monoclinic GeHf5N8 (space group Pm) by revPBE (remark: doubtful: it includes the strain energy of another functional's geometry) -> enthalpy of formation -1.13 eV per atom
orthorhombic AuO2 (space group Fmmm), (001) biaxial strain, ε = +3% by LDA -> calculated band gap E_g 0.00 eV
tetragonal LuCoGa5 (space group P4/mmm), uniaxially strained by -2% along [001] by r²SCAN -> N(E) within ~0.2 eV of E_F 0.257 states/eV per atom, strain energy E_s 3.407 meV per atom, longitudinal stress in uniaxial tension (+) or compression (−) -3.338 GPa
orthorhombic CsMnTiF6 (space group Imma) by PBE+U -> magnetic moment 0.44 Bohr magnetons per atom
Ca3PI3 (space group Pm-3m) by rSCAN -> m_e* 0.40 m₀
tetragonal TlInTe2, shear strain of +1.5% between the [100] and [001] directions by PBEsol -> calculated direct band gap 0.648 eV
chalcopyrite MgSiAs2 by PBEsol -> mean atomic volume 23.4 Å^3/atom
hexagonal GaN (space group P63/mmc) by PBEsol -> average electronic part of the relative permittivity 8.848, zero-frequency electronic refractive index (directional average) 2.975 [experimental value: GaN (P63mc): electronic permittivity = 5.3; GaN (hexagonal, P63mc): refractive index = 2.33 (at 1240 nm, at 1 eV)]
rhombohedral GeSb2Se4 (space group R3m) by rev-vdW-DF2 -> energy per atom referenced to the I-4m2 structure -79.25 meV per atom
monoclinic Li6SbFe5O12 (space group C2) by PBE+U -> enthalpy of formation -1.96 eV per atom
spinel MgGa2O4 (space group Fd-3m), under biaxial strain of -3% in the (001) plane, other dimensions fixed by PBEsol -> strain energy E_s 24.99 meV per atom, direction-averaged in-plane stress σ_ip (positive for tension) -13.14 GPa
cubic ordered Sn0.375Si0.625 (space group P-43m) by SCAN -> calculated direct band gap 0.816 eV
cubic Ba2SnTiO6 (space group Fm-3m) by PBE -> min. optical phonon freq. at Γ (imag. as negative) 115.2 cm-1, average electronic part of the relative permittivity 5.334, zero-frequency electronic refractive index (directional average) 2.309, n_e − n_o 0.000
cubic ordered Cd0.75Zn0.25S (space group P-43m), under 4.5 GPa by LDA -> min. optical phonon freq. at Γ (imag. as negative) 42.97 cm-1, average electronic part of the relative permittivity 6.435
TiSSe, 2D form by LDA (VWN) -> calculated band gap E_g 0.00 eV
hexagonal ordered Hf0.5Ti0.5N (space group P-6m2) by LDA -> enthalpy of formation -2.08 eV per atom
KLaTa2O6 (space group P4/mmm) by PBE -> enthalpy of formation -2.76 eV per atom
monoclinic Pb6S3SeTe2 (space group P2/m), (001) biaxial strain, ε = +1.5% by PET-OMat-S (machine-learned potential) -> mean atomic volume 30.7 Å^3/atom
Hf2TiSe6, 2D form by PBEsol -> N(E) within ~0.2 eV of E_F 0.206 states/eV per atom
orthorhombic Cr3GeO8 (space group Pmmm) by MS2 -> N(E) within ~0.4 eV of E_F 0.228 states/eV per atom, spin polarization near the Fermi level 99.86 %, max. atomic spin moment m_s 2.232 μB
rhombohedral Sr2HgB2O6 (space group R-3m) by PBE -> m_e* 0.36 m₀
PbSiO4 (space group I-4) by PBE (remark: without LO-TO splitting) -> highest optical phonon frequency at Γ 863 cm-1
monoclinic SnSi3C2Ge2 (space group Pm), shear strain of +2.4% between the [001] and [010] directions by PET-MAD-S 1.6 (machine-learned potential) -> strain energy E_s 1.783 meV per atom, τ_shear 1.494 GPa
ordered MoSe0.5S1.5, 2D form, uniaxial strain ε_xx = +1.2%, x ∥ shortest lattice vector by PET-MAD-S 1.6 (machine-learned potential) -> strain energy E_s 1.534 meV per atom, σ_2D (uniaxial, tensile positive) 1.352 N/m